OH(ads) on clean Ti(0001), coverage 0.84 per nm², intact | rev-vdW-DF2 (remark: the same calculation in r2SCAN+rVV10 missed its lab check; the program warned about an electronic state; at best metastable, as a reacted form is lower in r2SCAN+rVV10) | electronic adsorption energy ΔE_ads, exothermic negative: -5.87 eV
NO adsorbed on Sc/Si-terminated ScSi(010) (axes c < a < b) | rev-vdW-DF2 (remark: this method missed its lab check) | adsorbate binding energy (negative = attractive): -3.46 eV | formation energy w.r.t. NH₃(g) + H₂O(g) + H₂(g): 0.75 eV
In₄Sr in I4/mmm, r2SCAN structure | LAK + Boltzmann transport with a constant mean free path (remark: the same calculation in r2SCAN missed its lab check; so anisotropic that a polycrystal's value can lie far from the mean) | apparent Hall density at T = 295 K based on the magnitude of the average RH: 0.648 ×10²² cm⁻³ | Hall mobility μH at 295 K per nanometer of mean free path: 3.41 cm²/Vs
the intrinsic stacking fault on (111) in a random diamond-cubic Si0.75Ge0.25 alloy, without segregation | PBEsol on r²SCAN geometries (remark: the same calculation in r2SCAN missed its lab check) | fault energy per unit area: 39.8 mJ/m²